{"compound": "InGaZnO4 in the amorphous phase", "system": "In atom (bonded to 6 O; 3.66 Å from the defect) at interstitial H (charge -1; as H on metal; nearest metals Zn at 1.6 Å, Zn at 1.7 Å, Ga at 2.5 Å, Ga at 2.8 Å and In at 3.5 Å)", "method": "HSE06 on r²SCAN geometries", "remark": "such values missed their lab check, which had only other elements; a learned potential made the glass; usually not the lowest form at this charge; includes a lasting rearrangement of the glass", "C_Q(¹¹⁵In) [MHz]": 151}